Computed values

| formula | space group | method | result |
|---|---|---|---|
| AlBiSr<sub>2</sub>O<sub>6</sub> | No. 87 | r2SCAN | pressure coefficient of the band gap dE_g/dP 53.4 meV/GPa; calculated volume deformation potential of the band gap a<sub>V</sub> -8.21 eV; calculated a<sub>V</sub> (lowest direct gap) -8.25 eV; B 154 GPa |
| Sb<sub>2</sub>Se<sub>2</sub>S | No. 166 | r²SCAN+rVV10 | pressure coefficient of the band gap dE_g/dP -154 meV/GPa; calculated volume deformation potential of the band gap a<sub>V</sub> 4.89 eV; calculated a<sub>V</sub> (lowest direct gap) 4.89 eV; B 31.7 GPa |
| BaSnP2Se8 | P-3 | r²SCAN+rVV10 | pressure coefficient of the band gap dE_g/dP -33.1 meV/GPa; calculated volume deformation potential of the band gap a<sub>V</sub> 1.12 eV; calculated a<sub>V</sub> (lowest direct gap) 0.92 eV; B 33.7 GPa |
| Hf2Pd2GaBi | I-42d | r2SCAN | pressure coefficient of the band gap dE_g/dP 6.6 meV/GPa; calculated volume deformation potential of the band gap a<sub>V</sub> -0.83 eV; calculated a<sub>V</sub> (lowest direct gap) -0.83 eV; B 127 GPa |
| LaZn3P3 | P63/mmc | r2SCAN | pressure coefficient of the band gap dE_g/dP -32.6 meV/GPa; calculated volume deformation potential of the band gap a<sub>V</sub> 2.52 eV; calculated a<sub>V</sub> (lowest direct gap) -0.36 eV; B 77.5 GPa |
| SrBi2S4 | Cmcm | r²SCAN+rVV10 | pressure coefficient of the band gap dE_g/dP -14.5 meV/GPa; calculated volume deformation potential of the band gap a<sub>V</sub> 0.92 eV; calculated a<sub>V</sub> (lowest direct gap) 0.92 eV; B 63.0 GPa |
| K2Pt(CN)4Br2 | P21/c | r2SCAN | pressure coefficient of the band gap dE_g/dP -67.2 meV/GPa; calculated volume deformation potential of the band gap a<sub>V</sub> 0.91 eV; calculated a<sub>V</sub> (lowest direct gap) 0.90 eV; B 13.5 GPa |
| CrTiVSe4 | Cm | r2SCAN | pressure coefficient of the band gap dE_g/dP 6.6 meV/GPa; calculated volume deformation potential of the band gap a<sub>V</sub> -0.43 eV; calculated a<sub>V</sub> (lowest direct gap) 0.01 eV; relative change in magnetic moment per unit volumetric strain, (dM/M)/(dV/V) 0.56; B 64.6 GPa |